DFT results

With DFT-r2SCAN, we obtain for SrZnAgSn₂ in I4̄m2, No. 119 (with the lattice vectors of SrMgAgSn₂) a DOS near E_F (about ±0.2 eV) of 0.223 states/eV per atom, a direction-averaged Drude plasma frequency of 4.313 eV, a bare in-plane plasma frequency ω_p,ab of 4.546 eV, an intraband plasma frequency ω_p (E ∥ c) of 3.804 eV, a ⟨ρλ⟩ (orientational average) of 24.92 10⁻¹⁶ Ω m² and a basal-plane ρλ of 22.86 10⁻¹⁶ Ω m².
With DFT-HSE06, we obtain for Pd₇Tl in I4/mmm, No. 139 a DOS near E_F (about ±0.2 eV) of 0.818 states/eV per atom.
Calculations on Ti2Cu2Si2AsP in P4mm with HISS+SOC yield a DOS near E_F (about ±0.2 eV) of 0.204 states/eV per atom.
Calculations on cubic TiC (-1% [111] uniaxial strain) with TM yield a DOS near E_F (about ±0.2 eV) of 0.144 states/eV per atom, an elastic strain energy of 1.305 meV/atom and a tension-positive uniaxial stress of -3.714 GPa.
Calculations on Li₂BaMg₂Si₂ in R3̄m, No. 166 with SOGGA yield a DOS near E_F (about ±0.2 eV) of 0.147 states/eV per atom.
Calculations on TaNbW₂C₃ in R3m, No. 160 with SOGGA yield a DOS near E_F (about ±0.2 eV) of 0.424 states/eV per atom.
With DFT-r2SCAN, we obtain for ordered Sn₀.₅Ge₀.₂Si₀.₃ in R3m, No. 160 (under an applied pressure of 2 GPa) a DOS near E_F (about ±0.2 eV) of 0.125 states/eV per atom.
Calculations on NbO in Pm3̄m, No. 221 (-0.5% [111] uniaxial strain) with OFR2 yield a DOS near E_F (about ±0.2 eV) of 0.359 states/eV per atom, an elastic strain energy of 0.311 meV/atom and a tension-positive uniaxial stress of -1.512 GPa.